conversion of surface-bound CH3CH2I to surface-bound CH3CHI and one H adatom on Mo(110) with acac preadsorbed at an areal density of 2.3 nm⁻², 1.75 nm² cell, acac: acetylacetonate
functional: harmonic transition-state theory on rev-vdW-DF2
remark: this method missed its lab check on clean surfaces' barriers; the layer has a lower arrangement that the search missed
log₁₀ of the forward rate constant k_f (s⁻¹) at 200 °C: 3.1
log₁₀ of the forward rate constant k_f (s⁻¹) at 300 °C: 4.7
log₁₀ of the forward rate constant k_f (s⁻¹) at 400 °C: 5.8